| formula | space group | method | enthalpy of formation [eV/atom] |
|---|---|---|---|
| MgCuIn | F-43m | r²SCAN | -0.09 |